Calculated properties

Au5Ag (C2/m), (110) surface, 10.9 Å film
functional: PBEsol
mean distance to the closest neighbouring atom: 2.784 Å
film thickness (nucleus to nucleus): 9.668 Å
shortest interatomic contact: 2.734 Å

rhombohedral InGaN2 (010) (#166), 4.8 Å film
functional: PBEsol
work function φ: 4.63 eV

Ga2AlPSb2 (P3m1), neutral Sb vacancy (next to 3 Al and 1 Ga), 24-atom cell
functional: r2SCAN
average DOS within approximately ±0.4 eV of the Fermi level: 0.116 states/eV per atom

tetragonal PtNiGe (#119), point defect Zn_Ni, 20% Zn
functional: PBE
a: 3.794 Å
lattice parameter c: 6.598 Å
doped-site bond distance d_avg, averaged over the 8 nearest neighbours: 2.648 Å
atomic volume change ΔΩ/Ω_0: 2.220 %

GaBNSb (P3m1)
functional: PBEsol
remark: without LO-TO splitting
highest-frequency Γ mode without LO–TO splitting: 841 cm⁻¹

cubic Ta3In (#225)
functional: PBE
E_form: 0.23 eV per atom

tetragonal Mg6CrZnO8 (#123), point defect P_O (next to 4 Mg and 2 Zn), 1 in 16
functional: HSEsol
net spin magnetisation per cell: 7 μB
maximum site-projected spin moment: 2.817 μB

wurtzite aluminium nitride (10-10), 10.8 Å film
functional: PBE
remark: doubtful: it includes the strain energy of another functional's geometry
surface energy: 2.19 J m⁻²

tetragonal ZnAlInSe4 (#82), point defect N_Se, 1 in 20
functional: PBE
net spin magnetisation per cell: 0.996 μB
maximum site-projected spin moment: 0.416 μB

rhombohedral MgZnO2 (11-20) (#160), 9.8 Å film
functional: LDA
remark: doubtful: it includes the strain energy of another functional's geometry
surface energy: 1.35 J m⁻²

trigonal B6PN5 (#157)
functional: LDA
remark: doubtful: it includes the strain energy of another functional's geometry
E_form: -1.11 eV per atom

body-centered cubic wolfram (110), 8.9 Å film
functional: PBEsol
work function φ: 4.89 eV
experimental value: work function 5.3 eV (single crystal, (110) face, Richardson work function, from slope of Richardson plot, thermionic emission)